Simulation summary

When SrY2F8 (C2/m) is calculated with PET-MAD-S 1.6 (machine-learned potential), the compression modulus is 90 GPa.

We ran HSE06 hybrid DFT on a neutral In vacancy defect (Vac_In) in hexagonal Ta4InC2As (No. 187) (cell size N_atoms = 32) and found that its average DOS within approximately ±0.4 eV of the Fermi level is 0.302 states/eV per atom.

We ran DFT-LDA on a (100)-oriented surface of tetragonal Zr2ZnAl (No. 139) (t_film = 8.6 Å) and found that its average DOS within approximately ±0.2 eV of the Fermi level is 0.940 states/eV per atom.

We ran r2SCAN meta-GGA on the (010) surface of TiCoAl (Cmcm) (10.4 Å film) and found that its average DOS within approximately ±0.2 eV of the Fermi level is 0.817 states/eV per atom.

When a neutral Au vacancy in Ba2SrAu (P4/mmm) (32-atom cell) is calculated with DFT (PBEsol), the average DOS within approximately ±0.4 eV of the Fermi level is 1.077 states/eV per atom.

We ran DFT (PBEsol) on a (100)-oriented surface of orthorhombic Nb2WTiO8 (No. 65) (t_film = 3.4 Å) and found that its surface formation energy is 1.38 J/m^2.

We ran HISS on a 2D sheet of orthorhombic SnTeS4 (No. 31) (2-layer slab) (remark: doubtful) and found that its CBM effective mass is 0.41 m₀.

When tetragonal Pd12Sn3Bi (No. 123) is calculated with rev-vdW-DF2, the average DOS within approximately ±0.4 eV of the Fermi level is 0.321 states/eV per atom.

We ran HSE06 hybrid DFT on orthorhombic Ti2NbSi6 (No. 21) and found that its average DOS within approximately ±0.4 eV of the Fermi level is 0.247 states/eV per atom.

We ran DFT-LDA on a sheet of HfPt3Se8 (C2/m) (2 layers) and found that its VBM depth below vacuum is 5.39 eV.

When a (001)-oriented surface of tetragonal YIr4Ga6 (No. 121) (t_film = 13.8 Å) is calculated with rev-vdW-DF2, the WF is 4.74 eV.

We ran DFT (PBEsol) on the (110) surface of Sc2TiRh3 (P4/mmm) (8.8 Å film) (remark: doubtful: the k-mesh, or the interpolation on it, may be too coarse) and found that its average DOS within approximately ±0.2 eV of the Fermi level is 0.620 states/eV per atom.